Calculated properties

r2SCAN molecular dynamics run on reconstructed OH-terminated amorphous Al2O3 surface with 7.2 HF/nm² added, recoil ejection of AlF2 from the surface, outward normal recoil of the whole AlF2 group, 1 Al-O and 2 Al-F bonds to the surface, Al 1.99 Å below the highest atom, 1.11 nm² cell at 0 K (remark: not checked against measurements; may be off, as the trajectory didn't conserve energy well; a learned potential made the glass) finished: estimated outward kinetic energy of the ejected AlF3 after a recoil of 11.28 eV = 1.32 eV